First-principles data

Task: estimate the r2SCAN ΔSCF result for As on O's site in monoclinic HfO2 (P21/c) (charge -1, on the O site with 3 Hf at 2.04 to 2.14 Å, atom: Hf with 6 O at 2.05 to 2.35 Å and 1 As at 2.44 Å, 2.4 Å from the defect) (remark: such values missed their lab check, which had only other elements; the frozen core may make Hf's shifts 10 to 20% too large).
Answer: Hf 4f BE shift vs. pristine crystal -0.97 eV, initial-state component of the hafnium 4f XPS chemical shift, referenced to the defect-free host -0.55 eV and ΔE_B(Hf 4f) due to final-state effects (vs. the pristine host) -0.42 eV

Q: What does r2SCAN meta-GGA give for an O atom (bonded to 3 In and 1 Zn at 1.99 to 2.43 Å) in amorphous InGaZnO4 of low density (5.53 g/cm³) (defect-free, quenched sample 6) (remark: such values missed their lab check; a learned potential made the glass)?
A: The oxygen-17 quadrupolar coupling C_Q is 2.01 MHz and the η_Q is 0.63.

Task: estimate the r2SCAN+rVV10 result for the reaction Si2H6(g) + H* → Si2H5* + H2(g) (exchange with a surface group; the molecule's Si atom gives one of its own H atoms to the leaving group, and takes the surface's) at a surface Si atom on H-covered Si(001)-2×1 (2.36 nm² cell).
Answer: R(Si-Si) in the transition-state geometry, new bond 3.76 angstrom, transition-state interatomic distance of the Si–H bond made in the reaction 2.68 angstrom, R(H-H) in the transition-state geometry, new bond 1.09 angstrom, length of the shortest of 3 scissile Si–H bonds in the TS geometry 1.50 angstrom, TS bond length r(Si–H), longest of 3 bonds broken in the reaction 1.64 angstrom and lower-bound estimate of the transition structure's imaginary frequency 872 cm-1

Q: What does DFT (PBEsol) give for a 5-atom Ag cluster on θ-TaN(0001) with a full layer of NH in the sites of the next N (lowest heaped or upright form) (remark: an idealized termination)?
A: The shortest Ag-Ag internuclear distance in the cluster is 2.58 angstrom, the closest contact with a surface H atom is 2.19 angstrom, the q_B(cluster) is 0.29 e, the net Hirshfeld spin moment of the cluster is 0.0 Bohr magnetons and the binding energy of the cluster to the surface, relative to the free cluster in the same frozen geometry (positive if bound) is 1.80 eV.

Task: estimate the RPBE//PBE0-D3(BJ) result for the gas-phase reaction Al(C2H5)2(CH3) → AlH(C2H5)(CH3) + C2H4 (remark: the same calculation in ωB97M-V missed its lab check on main-group barriers).
Answer: one-step enthalpy of activation, 298 K 113.5 kJ/mol

Q: What does PBE0-D3(BJ) on r2SCAN+rVV10 geometries give for the reaction Si-O + H2 → Si-H + H-O of one molecule with one Si-O bond in organosilicate glass (SiCOH) with one methyl group to each Si (modelled as Si22C22O33H66) (at one 1.63 Å bond picked for a low product, with the attacked Si bonded to 3 O and 1 C, and the leaving O to 2 Si at an angle of 135° to the bond) (remark: not checked against measurements; the glass is a bond-switching model)?
A: The insertion energy of the intact molecule from the gas phase to a site beside the bond in the empty glass is 0.22 eV.

Task: estimate the transition-state theory on rev-vdW-DF2//r2SCAN+rVV10 result for the reaction O-Mg(C5H5)* + H2O → O-Mg(OH)* + CpH (co-reactant's ligand exchange; following O-H* + MgCp2 → O-Mg(C5H5)* + CpH; the grafted Mg is bonded to one O and one OH of the surface) on α-cristobalite SiO2(101) with 4.9 single silanols per nm² (1.63 nm² cell) (remark: r2SCAN+rVV10 missed its lab check on barriers; the products lie above the transition state).
Answer: log10[k(100 °C)/s⁻¹], starting from the adsorbed state 7.2, log10[k(200 °C)/s⁻¹], starting from the adsorbed state 8.4, log10[k(300 °C)/s⁻¹], starting from the adsorbed state 9.2 and log10[k(400 °C)/s⁻¹], starting from the adsorbed state 9.7

Q: What does rev-vdW-DF2 give for Hf(NH)F on Hf/N-terminated HfN(100)?
A: The minimum bond length from adsorbed-species hafnium to surface nitrogen is 2.05 angstrom, the minimum Hf(ads)-Hf(surf) bond distance is 3.06 angstrom, the minimum bond length from adsorbed-species fluorine to surface hafnium is 2.22 angstrom, the minimum bond length from adsorbed-species nitrogen to surface hafnium is 2.16 angstrom, the d_Hf–F of the adsorbed species is 2.12 angstrom and the d_Hf–N of the adsorbed species is 1.98 angstrom.

Q: What does B2GP-PLYP-D3(BJ)//ωB97X-D3(BJ) give for the dissociative attachment process e + CoCl2(C2H4) → Cl + CoCl(C2H4)⁻ in the gas phase (remark: not checked against measurements)?
A: The thermochemical threshold at 0 K is 1.93 eV.

Task: estimate the r2SCAN meta-GGA result for an O atom (bonded to 3 Ga; 3.43 Å from the defect) at interstitial H (charge +1; as a hydroxyl; nearest metals Ga at 2.3 Å, Ga at 2.6 Å, Ga at 2.7 Å, Ga at 2.8 Å and Ga at 2.9 Å) in amorphous Ga2O3 (remark: such values missed their lab check; a learned potential made the glass; includes a lasting rearrangement of the glass).
Answer: oxygen-17 quadrupolar coupling C_Q 5.70 MHz and η_Q 0.59

Q: What does RPBE give for HF adsorbed on Mo(110)-(2×1)-O with 0.5 ML O in threefold hollows (coverage 0.89 per nm², intact) (remark: not checked against measurements; at best metastable, as a reacted form is lower in r2SCAN+rVV10)?
A: The adsorption energy (negative if bound) is -0.16 eV.

Task: estimate the rev-vdW-DF2 result for an ordered monolayer of the thiol C8H18S (R-SH → RS* + H*, R = octyl, H* on a surface anion) on clean α-Al2O3(0001) surface (remark: this kind of calculation missed its lab check).
Answer: grafting density σ with minimum energy per molecule (σ = 2.56, 3.41 or 5.11) 2.56 molecules/nm²

Task: estimate the RPBE on rescaled rev-vdW-DF2 geometries result for N at a subsurface interstitial site of Ru(0001) (the most weakly bound atom of an adsorbed layer of 10.5 N atoms/nm² (6 per cell), with the others left on the surface, most stable site 2.15 to 4.3 Å deep) (remark: the same calculation in rev-vdW-DF2 missed its lab check on pure metals; reference state: metastable, as a structure with two adatoms bonded lies lower).
Answer: energy relative to adsorbed N 1.11 eV

Q: What does HSE06 hybrid DFT give for Au on Ge's site in diamond-cubic Ge (Fd-3m) (net spin 1 μB at charge 0 and 0 μB at charge -1) (remark: the spin is unsure; such energies were too low in their lab check)?
A: The photon energy of vertical emission on electron capture at charge 0, if radiative is 0.49 eV, the vertical photoionisation energy for electron release from charge state -1 is 0.61 eV, the vertical transition energy for radiative hole capture, initial charge state -1 is 0.18 eV and the vertical valence-band-to-defect transition energy, initial charge 0 is 0.30 eV.

Task: estimate the scalar-relativistic LDA result for a pair of neutral Ne and Sb atoms in vacuum (lowest electronic state found, relative to the separate atoms) (remark: not checked against measurements).
Answer: two-body interaction energy at 3 Å separation 0.014 eV and two-body interaction energy at 3.25 Å separation -0.019 eV

Q: What does ωB97M-V/SMD//B3LYP-D4 give for the intermediate in the aqueous cleavage of the Ge-N bond of Ge(OH)3-NH2 (a cluster model of the oxidised surface of a nitride of Ge) by HF with H3O⁺ (3 further explicit waters, etchant at 1 mol/L, its parts already together, associative path; at this point: adduct)?
A: The Wiberg bond index of the Ge–N bond to the leaving group is 0.49, the IAO charge on the central Ge atom is 1.76 e, the IAO partial charge of the leaving nitrogen atom is -0.75 e and the Wiberg index of the Ge–F bond just formed is 0.48.